Simulation summary

According to LAK on r2SCAN geometries, an O atom (bonded to 1 In and 2 Ga; to 2 Ga without the defect; 2.44 Å from the defect) at interstitial H (charge -1; as H on metal; nearest metals Ga at 1.8 Å, In at 1.9 Å, In at 2.7 Å, Ga at 2.9 Å and Ga at 3.4 Å) in In-Ga-O in the amorphous phase (In:Ga at. ratio 1:2) (remark: such values missed their lab check; a learned potential made the glass; usually not the lowest form at this charge; the sign means little, as η is near 1) has a C_Q(¹⁷O) of 4.49 MHz.
At the LAK on r2SCAN geometries level, an O atom (bonded to 4 In; 2.63 Å from the defect) at an O vacancy holding two H (charge +2; as one H on metal and a hydroxyl; the missing O was bonded to 4 In; nearest metals In at 2.0 Å, In at 2.3 Å, In at 2.4 Å, In at 3.0 Å and In at 3.7 Å) in amorphous In$_{2}$O$_{3}$ (remark: such values missed their lab check; a learned potential made the glass) shows a C_Q(¹⁷O) of 2.61 MHz.
At the LAK on r2SCAN geometries level, an O atom (bonded to 1 In, 1 Ga and 1 Zn at 1.85 to 2.18 Å) in amorphous multicomponent oxide with In, Ga and Zn cations in a mole ratio of 5:1:6 (defect-free, quenched sample 1) (remark: such values missed their lab check; a learned potential made the glass; the sign means little, as η is near 1) shows a C_Q(¹⁷O) of 3.37 MHz.
According to r2SCAN with semicore states, an O atom (bonded to 1 In and 2 Zn at 1.87 to 2.07 Å) in InGaZnO$_{4}$ (amorphous, quench rate = 3 K/ps) (defect-free, quenched sample 1) (remark: such values missed their lab check; a learned potential made the glass) has a C_Q(¹⁷O) of 3.48 MHz.
At the LAK on r2SCAN geometries level, an O atom (bonded to 3 Ga; 3.66 Å from the defect) at interstitial H (charge -1; as a hydroxyl; nearest metals Ga at 2.5 Å, Zn at 2.5 Å, Ga at 2.6 Å, In at 3.0 Å and Zn at 3.4 Å) in amorphous multicomponent oxide with In, Ga and Zn cations in a mole ratio of 1:3:2 (remark: such values missed their lab check; a learned potential made the glass; metals trap two of the electrons, and in HSE06 such forms are almost never as stable as charge +1) shows a C_Q(¹⁷O) of 4.96 MHz.
According to LAK on r2SCAN geometries, an O atom (bonded to 1 Ga and 3 Zn; 3.43 Å from the defect) at an O vacancy holding one H (charge -1; as H on metal; the missing O was bonded to 4 Zn; nearest metals Zn at 1.5 Å, Zn at 1.7 Å, In at 2.1 Å, Zn at 2.7 Å and Zn at 3.3 Å) in amorphous multicomponent oxide with In, Ga and Zn cations in a mole ratio of 1:1:4 (remark: such values missed their lab check; a learned potential made the glass; it may ionize in a larger cell; metals trap two of the electrons, and in HSE06 such forms are almost never as stable as charge +1) has a C_Q(¹⁷O) of -2.06 MHz.
According to r2SCAN meta-GGA, an O atom (bonded to 3 In and 1 Ga; 3.23 Å from the defect) at interstitial H (charge -1; as a hydroxyl; nearest metals In at 2.6 Å, In at 2.8 Å, In at 2.9 Å, Ga at 3.0 Å and In at 3.1 Å) in amorphous multicomponent oxide with In, Ga and Zn cations in a mole ratio of 2:2:1 (remark: such values missed their lab check; a learned potential made the glass; the structure isn't a minimum in HSE06; metals trap two of the electrons, and in HSE06 such forms are almost never as stable as charge +1; includes a lasting rearrangement of the glass) has a C_Q(¹⁷O) of 3.27 MHz and a quadrupolar asymmetry of 0.73.
At the HSE06 on r2SCAN geometries level, an O atom (bonded to 2 In and 2 Zn; 3.63 Å from the defect) at an O vacancy (charge 0; the missing O was bonded to 2 In and 2 Zn; nearest metals In at 1.3 Å, In at 1.8 Å, Zn at 2.3 Å, Zn at 2.7 Å and Ga at 3.5 Å) in amorphous multicomponent oxide with In, Ga and Zn cations in a mole ratio of 2:1:1 (remark: such values missed their lab check; a learned potential made the glass; includes a lasting rearrangement of the glass) shows a C_Q(¹⁷O) of -1.91 MHz.
At the HSE06 on r2SCAN geometries level, an O atom (bonded to 3 In and 1 Ga; 2.75 Å from the defect) at an O vacancy (charge 0; the missing O was bonded to 3 In; nearest metals In at 1.8 Å, In at 1.8 Å, In at 2.1 Å, Ga at 3.6 Å and Zn at 3.7 Å) in amorphous multicomponent oxide with In, Ga and Zn cations in a mole ratio of 3:1:2 (remark: such values missed their lab check; a learned potential made the glass) shows a C_Q(¹⁷O) of -2.92 MHz.
At the LAK on r2SCAN geometries level, an O atom (bonded to 3 Ga; 2.68 Å from the defect) (the higher in coupling of 2 such) at an O vacancy holding one H (charge -1; as H on metal; the missing O was bonded to 3 Ga; nearest metals Ga at 1.1 Å, Ga at 1.6 Å, Ga at 2.5 Å, Ga at 3.1 Å and Ga at 3.4 Å) in amorphous Ga$_{2}$O$_{3}$ (remark: such values missed their lab check; a learned potential made the glass; metals trap two of the electrons, and in HSE06 such forms are almost never as stable as charge +1) shows a C_Q(¹⁷O) of 5.15 MHz.
At the r2SCAN meta-GGA level, an O atom (bonded to 3 Ga; 3.39 Å from the defect) at interstitial H (charge -1; as H on metal; nearest metals In at 1.8 Å, In at 2.6 Å, In at 3.2 Å, In at 3.4 Å and Ga at 3.4 Å) in amorphous multicomponent oxide with In, Ga and Zn cations in a mole ratio of 1:2:1 (remark: such values missed their lab check; a learned potential made the glass; usually not the lowest form at this charge) shows a C_Q(¹⁷O) of 5.89 MHz and a quadrupolar asymmetry of 0.16.
According to HSE06 on r2SCAN geometries, an O atom (bonded to 1 In, 1 Ga and 2 Zn; 2.97 Å from the defect) at interstitial H (charge -1; as H on metal; nearest metals Zn at 1.7 Å, In at 1.9 Å, Zn at 2.8 Å, Zn at 2.9 Å and Zn at 3.2 Å) in amorphous multicomponent oxide with In, Ga and Zn cations in a mole ratio of 1:3:6 (remark: such values missed their lab check; a learned potential made the glass; usually not the lowest form at this charge) has a C_Q(¹⁷O) of -2.27 MHz.
According to r2SCAN meta-GGA, an O atom (bonded to 3 In; to 3 In and 1 Ga without the defect; 2.95 Å from the defect) at an O vacancy holding one H (charge -1; as H on metal; the missing O was bonded to 3 In; nearest metals In at 1.6 Å, In at 2.1 Å, Ga at 3.1 Å, In at 3.5 Å and In at 3.6 Å) in amorphous In-Ga oxide (In:Ga = 1:1) (remark: such values missed their lab check; a learned potential made the glass; it may ionize in a larger cell; metals trap two of the electrons, and in HSE06 such forms are almost never as stable as charge +1) has a C_Q(¹⁷O) of 4.61 MHz and a quadrupolar asymmetry of 0.37.
According to r2SCAN meta-GGA, an O atom (bonded to 2 In, 1 Ga and 1 Zn; 3.90 Å from the defect) at an O vacancy holding one H (charge -1; as H on metal; the missing O was bonded to 2 In and 1 Ga; nearest metals In at 1.9 Å, In at 2.1 Å, Ga at 2.9 Å, In at 3.1 Å and Ga at 3.2 Å) in amorphous In-Ga-Zn oxide (In:Ga:Zn = 4:2:3) (remark: such values missed their lab check; a learned potential made the glass; it may ionize in a larger cell; metals trap two of the electrons, and in HSE06 such forms are almost never as stable as charge +1; includes a lasting rearrangement of the glass) has a C_Q(¹⁷O) of 2.39 MHz and a quadrupolar asymmetry of 0.29.
According to r2SCAN meta-GGA, an O atom (bonded to 2 In and 2 Zn; to 1 In and 2 Zn without the defect; 3.88 Å from the defect) at interstitial H (charge -1; as a hydroxyl; nearest metals Zn at 2.5 Å, Zn at 2.6 Å, In at 2.7 Å, In at 2.9 Å and Zn at 2.9 Å) in amorphous multicomponent oxide with In, Ga and Zn cations in a mole ratio of 2:1:3 (remark: such values missed their lab check; a learned potential made the glass; it may ionize in a larger cell; metals trap two of the electrons, and in HSE06 such forms are almost never as stable as charge +1) has a C_Q(¹⁷O) of -2.31 MHz and a quadrupolar asymmetry of 0.37.
According to HSE06 on r2SCAN geometries, an O atom (bonded to 2 In, 1 Ga and 1 Zn at 1.87 to 2.31 Å) in amorphous multicomponent oxide with In, Ga and Zn cations in a mole ratio of 1:1:2 (defect-free, quenched sample 6) (remark: such values missed their lab check; a learned potential made the glass) has a C_Q(¹⁷O) of 3.50 MHz.
According to LAK on r2SCAN geometries, an O atom (bonded to 1 In and 3 Zn; 2.69 Å from the defect) at interstitial H (charge +1; as a hydroxyl; nearest metals Zn at 2.5 Å, Zn at 2.5 Å, Zn at 2.6 Å, Zn at 2.6 Å and Zn at 2.6 Å) in In-Zn-O in the amorphous phase (In:Zn at. ratio 1:3) (remark: such values missed their lab check; a learned potential made the glass; includes a lasting rearrangement of the glass) has a C_Q(¹⁷O) of 2.88 MHz.
At the r2SCAN with semicore states level, an O atom (bonded to 3 In at 2.06 to 2.13 Å) in amorphous multicomponent oxide with In, Ga and Zn cations in a mole ratio of 4:1:1 (defect-free, quenched sample 1) (remark: such values missed their lab check; a learned potential made the glass) shows a C_Q(¹⁷O) of 4.06 MHz.
At the LAK on r2SCAN geometries level, an O atom (bonded to 3 In and 1 Zn at 1.98 to 2.27 Å) in amorphous multicomponent oxide with In, Ga and Zn cations in a mole ratio of 3:1:1 (defect-free, quenched sample 4) (remark: such values missed their lab check; a learned potential made the glass) shows a C_Q(¹⁷O) of 1.69 MHz.
At the HSE06 on r2SCAN geometries level, an O atom (bonded to 4 Zn at 1.94 to 2.03 Å) in amorphous In-Ga-Zn oxide (In:Ga:Zn = 5:1:3) (defect-free, quenched sample 3) (remark: such values missed their lab check; a learned potential made the glass) shows a C_Q(¹⁷O) of 3.30 MHz.
According to LAK on r2SCAN geometries, an O atom (bonded to 4 Ga; 3.10 Å from the defect) at interstitial H (charge +1; as a hydroxyl; nearest metals Ga at 2.3 Å, Ga at 2.4 Å, Zn at 2.4 Å, Ga at 2.7 Å and Ga at 2.8 Å) in amorphous Ga-Zn oxide (Ga:Zn = 5:1) (remark: such values missed their lab check; a learned potential made the glass) has a C_Q(¹⁷O) of 2.48 MHz.
According to r2SCAN meta-GGA, an O atom (bonded to 2 In and 1 Ga; to 3 In and 1 Ga without the defect; 2.48 Å from the defect) at an O vacancy (charge +2; the missing O was bonded to 3 In and 1 Ga; nearest metals In at 2.4 Å, In at 2.4 Å, In at 2.7 Å, Ga at 3.0 Å and Ga at 3.5 Å) in In-Ga-O in the amorphous phase (In:Ga at. ratio 3:1) (remark: such values missed their lab check; a learned potential made the glass; includes a lasting rearrangement of the glass; the sign means little, as η is near 1) has a C_Q(¹⁷O) of 4.60 MHz and a quadrupolar asymmetry of 0.93.
According to HSE06 on r2SCAN geometries, an O atom (bonded to 1 In and 3 Zn; 3.45 Å from the defect) at an O vacancy (charge +2; the missing O was bonded to 1 In and 3 Zn; nearest metals In at 2.3 Å, Zn at 2.4 Å, Zn at 2.5 Å, Zn at 2.7 Å and Zn at 3.3 Å) in In-Zn-O in the amorphous phase (In:Zn at. ratio 1:2) (remark: such values missed their lab check; a learned potential made the glass) has a C_Q(¹⁷O) of -1.53 MHz.
According to r2SCAN meta-GGA, an O atom (bonded to 3 Ga; 2.82 Å from the defect) at interstitial H (charge -1; as H on metal; nearest metals Zn at 1.6 Å, Ga at 2.2 Å, Ga at 2.4 Å, Ga at 2.9 Å and Ga at 3.0 Å) in amorphous Ga-Zn oxide (Ga:Zn = 1:1) (remark: such values missed their lab check; a learned potential made the glass; usually not the lowest form at this charge) has a C_Q(¹⁷O) of 6.38 MHz and a quadrupolar asymmetry of 0.46.